Computed values

Compound, Symmetry, System, Theory, Result, experimental value
Bi3InSn2Se8, C2/m, -, r2SCAN+rVV10, density ρ 6.76 g/cm3; E_compound − E_competing phases 8 meV per atom; energy of cohesion 3.26 eV atom⁻¹, "density = 6.954 g/cm³ (monoclinic, calculated from X-ray cell)"
TbRhSn, P-62m, -, r²SCAN, density ρ 10.04 g/cm3; E_compound − E_competing phases -67 meV per atom; density of states at the Fermi energy 0.67 per eV per atom, -
6H-BaFeO3, -, -, r2SCAN+rVV10, density ρ 6.49 g/cm3; E_compound − E_competing phases 17 meV per atom; energy of cohesion 5.46 eV atom⁻¹; density of states at the Fermi energy 0.21 per eV per atom, BaFeO3 (perovskite type): density = 6.303 g/cm³ (X-ray cell volume)
Ti2Sn3O10, Cmm2, -, r²SCAN, density ρ 5.93 g/cm3; E_compound − E_competing phases 32 meV per atom; energy of cohesion 5.59 eV atom⁻¹, -
Cu2MgSiSe4, Pmn2_1, -, r2SCAN+rVV10, density ρ 4.74 g/cm3; E_compound − E_competing phases 21 meV per atom; energy of cohesion 3.83 eV atom⁻¹, "density = 4.676 g/cm³ (orthorhombic, single crystal, calculated from X-ray cell)"
Dy2Cd7, P-3m1, -, r²SCAN, density ρ 9.09 g/cm3; E_compound − E_competing phases 51 meV per atom; density of states at the Fermi energy 0.37 per eV per atom, -
TaV2, P63/mmc, no spin, r2SCAN+rVV10, density ρ 10.58 g/cm3; energy of cohesion 6.21 eV atom⁻¹; density of states at the Fermi energy 0.741 per eV per atom, -
UNi2Si3, I4/mmm, -, r²SCAN, density ρ 8.07 g/cm3; E_compound − E_competing phases 45 meV per atom; energy of cohesion 5.36 eV atom⁻¹; density of states at the Fermi energy 0.55 per eV per atom, -
Cu32Cd15FeO64, I-4, -, r2SCAN+U, density ρ 6.73 g/cm3; E_compound − E_competing phases 11 meV per atom; density of states at the Fermi energy 0.08 per eV per atom, -
K2As, R-3m, -, r2SCAN+rVV10, density ρ 2.58 g/cm3; E_compound − E_competing phases 21 meV per atom; energy of cohesion 2.13 eV atom⁻¹, -
Er4CuS3, Pm-3m, -, r²SCAN, density ρ 8.29 g/cm3; E_compound − E_competing phases 63 meV per atom; density of states at the Fermi energy 0.75 per eV per atom, -
NbPt2, Immm, -, r²SCAN, density ρ 16.90 g/cm3; E_compound − E_competing phases -46 meV per atom; energy of cohesion 6.70 eV atom⁻¹; density of states at the Fermi energy 0.53 per eV per atom, -
ScGaTe3, Cmc2_1, -, rev-vdW-DF2, density ρ 5.33 g/cm3; E_compound − E_competing phases 19 meV per atom, -
Bi2OSe2, P4/nmm, -, vdW-DF3-opt2, density ρ 8.13 g/cm3; E_compound − E_competing phases 36 meV per atom, -
K16Na16PbO3(TeO3)15, P3, no spin, r²SCAN, density ρ 3.77 g/cm3; energy of cohesion 3.69 eV atom⁻¹, -
HfCl (hafnium monochloride), Fm-3m, -, r²SCAN, density ρ 10.06 g/cm3; energy of cohesion 3.69 eV atom⁻¹; density of states at the Fermi energy 0.754 per eV per atom, -
Y2Zr3Ge4, Pnma, -, LDA, density ρ 6.90 g/cm3; E_compound − E_competing phases 9 meV per atom; density of states at the Fermi energy 0.80 per eV per atom, -
HfTi3O8, P-1, -, r²SCAN, density ρ 6.09 g/cm3; E_compound − E_competing phases 50 meV per atom; energy of cohesion 6.99 eV atom⁻¹, -
Y2NiGa, P21/m, -, r2SCAN+rVV10, density ρ 5.89 g/cm3; E_compound − E_competing phases 42 meV per atom; energy of cohesion 4.68 eV atom⁻¹; density of states at the Fermi energy 0.67 per eV per atom, -
MgCr2S4, Fd-3m, -, r2SCAN+rVV10, density ρ 3.26 g/cm3; E_compound − E_competing phases -11 meV per atom; energy of cohesion 4.34 eV atom⁻¹, -
Gd2OSe2, Pnma, -, r²SCAN, density ρ 7.14 g/cm3; E_compound − E_competing phases 0 meV per atom; energy of cohesion 5.93 eV atom⁻¹, -
Fe2CuGe2, Pmma, -, r²SCAN, density ρ 7.89 g/cm3; E_compound − E_competing phases 49 meV per atom; energy of cohesion 4.18 eV atom⁻¹; density of states at the Fermi energy 0.27 per eV per atom, -
Tl2SbAsO6, R3, -, r2SCAN+rVV10, density ρ 7.13 g/cm3; E_compound − E_competing phases 13 meV per atom; energy of cohesion 4.11 eV atom⁻¹, -
InAsSe, Pnma, -, r²SCAN, density ρ 5.26 g/cm3; E_compound − E_competing phases 43 meV per atom; energy of cohesion 3.02 eV atom⁻¹, -